Simulation summary

Q: What does r²SCAN give for the (201) face of Bi₂NiSm₅ [Pbam] (spin polarisation off)?
A: The work function φ is 3.07 eV.

Q: What does HSE06, as a correction to r²SCAN+rVV10 give for the (0001) surface of LiMg10O9(OH)F2 [R-3m] (against: CdTe)?
A: The ionization potential from the HSE06 hybrid functional is 9.20 eV and the HSE06 electron affinity is 2.79 eV.